bare Pt(111) surface, surface Pt atom (bonded to H and 9 Pt; level with the adsorbate-free surface's top heavy atom; one of 4 alike) beside reacted SiH2Cl2 (split into Cl2Si (on Pt) and 2 × H (on Pt)), adsorbed at an areal density of 0.94/nm² by RPBE ΔSCF on r2SCAN+rVV10 geometries (remark: its lab check passed, but had no case like this; other products may be lower) -> core-level Pt 4f7/2 binding energy (from the Fermi level, calibrated to one measured line) 70.85 eV, core-level Pt 4f7/2 binding-energy shift (relative to the substrate's own line) -0.21 eV
bare Rh(111) surface, Pt atom (in C8H13Pt; bonded to 7 C) of the adsorbed product of the step Pt(MeCp)Me3 → Pt(MeCp)Me2* + Me*, adsorbed at an areal density of 1.01/nm² by PBEsol ΔSCF on r2SCAN+rVV10 geometries (remark: its lab check passed, but had no case like this; its calibration, in a metal, may not carry over; the product may have lower forms; a charge-transfer final state, so the main line may lie higher; about the mean of a spin-split line; less sure for a transition metal in a compound) -> core-level Pt 4f7/2 binding energy (from the Fermi level, calibrated to one measured line) 71.40 eV